Computed values

ZrO2:Sn (Pca2₁, Sn on 6.25% of cation sites), Zr30Sn2O64 SQS (one configuration), (111) film, in-plane strain -2% biaxial, single domain, long axis labelled 1, polarization axis labelled 3 with its sense taken from the fluorite parent by DFT (LDA) (remark: not checked against measurements) => out-of-plane d33,f of a substrate-clamped film -3.12 pm/V